M-phase (P21/c) ZrO2 (011) film with 16 layers of metal ions and vacuum on both sides, bare / PBEsol on r2SCAN+rVV10 geometries (remark: not checked against measurements) / surface energy σ (mean of both faces) 1.49 J m⁻² / energy above the bulk monoclinic (P21/c) polymorph 220.4 meV per cation / magnitude of the vacuum-level offset between the two faces 0.00 eV
a free-standing (001) film of 6 cation layers cut from polar orthorhombic (Pca21) HfO2, polar axis c, with 1 × (F⁻ added on the positive face and H⁺ added on the negative face) per 26 Å² cell / r2SCAN on r2SCAN+rVV10 geometries (remark: not checked against measurements) / surface energy σ (mean of both faces, relative to the crystal and free HF at 0 K) 1.28 J m⁻² / total energy referenced to the bulk monoclinic (P21/c) crystal and isolated HF molecules at T = 0 K 410.5 meV per cation / bulk energy difference ΔE, parent phase minus monoclinic (P21/c) phase 61.7 meV per cation
a free-standing (001) film of 12 cation layers cut from polar orthorhombic (Pca21) Hf0.5Zr0.5O2, polar axis c, Hf and Zr in alternate planes, with 1 × (OH⁻ added on the positive face and H⁺ added on the negative face) per 26 Å² cell / PBEsol on r2SCAN+rVV10 geometries (remark: not checked against measurements) / surface energy σ (mean of both faces, relative to the crystal and free H2O at 0 K) 1.20 J m⁻² / total energy referenced to the bulk monoclinic (P21/c) crystal and isolated H2O molecules at T = 0 K 220.8 meV per cation / bulk energy difference ΔE, parent phase minus monoclinic (P21/c) phase 55.8 meV per cation